PBEsol gives a single Ru adatom at an A step (square microfacet) of Ru(0001) whose edge carries Mg in every third site (remark: the same calculation in r2SCAN+rVV10 missed its lab check on metal adatoms; the adatom is metastable, as it's lower once it enters or rearranges the surface; the added element's arrangement is assumed) an adsorption energy at the step's foot, from the free atom (negative if bound) of -7.446 eV.

RPBE predicts that a single Cu adatom at a B-type step on Cu(111) with Sb in every other edge site (remark: the same calculation in r2SCAN+rVV10 missed its lab check on metal adatoms; the adatom is metastable, as it's lower once it enters or rearranges the surface; the added element's arrangement is assumed) has an adsorption energy at the step's foot, from the free atom (negative if bound) of -2.612 eV.